crystal; method; remark; distance to the nearest Ru atom (at its lowest site) [Å]; height above the clean surface's outermost atom (at its lowest site) [Å]; Bader charge (at its lowest site) [e]; magnitude of its Hirshfeld spin moment (at its lowest site) [μB]
a single Mo adatom on Ru(0001) with Mo in a quarter of its top layer; r2SCAN+rVV10; the added element's arrangement is assumed; 2.34; 1.74; 0.47; 0.00